Simulation summary

Q: What does M11 give for orthorhombic BaCaCdAs2 (space group Cmc21, orthorhombic)?
A: The computed band gap is 5.57 eV.

Q: What does AM05 give for tetragonal MgSn3 (space group I4/mmm, tetragonal)?
A: The orientationally averaged unscreened plasma frequency is 8.866 eV, the in-plane Drude plasma frequency is 8.559 eV, the unscreened plasma frequency along c is 9.451 eV, the direction-averaged resistivity scaling figure of merit (ρ0λ) is 8.207 10⁻¹⁶ Ω m², the resistivity–mean free path product in the basal plane is 8.909 10⁻¹⁶ Ω m² and the (ρλ)_c is 7.091 10⁻¹⁶ Ω m².